Computed values

When VNa3NF5 (P-1) (element: V) is calculated with PBEsol+U+V, the mean Hubbard parameter U from linear-response calculations is 6.84 eV, the mean extended Hubbard parameter V for metal–ligand pairs (linear response) is 1.37 eV and the PBEsol+U+V d-orbital weight at the VBM is 61 %. We ran r2SCAN+rVV10 on ordered Hg0.5Cd0.5Te (I-42d) and found that its mean atomic volume is 35 Å^3/atom. We ran r2SCAN+rVV10 on AuNa5As2 (R-3m) and found that its formation energy is -0.5 eV atom⁻¹. We ran G₀W₀@HSE06 on CoF2 (P42/mnm) and found that its G0W0/HSE06 lowest spin-allowed direct bandgap is 7.10 eV, its exchange splitting of the conduction band minimum from G0W0 on top of HSE06 is 0.00 eV, its G0W0 quasiparticle band gap with an HSE06 starting point is 6.99 eV and its energy separation between spin-up and spin-down valence band maxima from one-shot GW on HSE06 is 0.00 eV.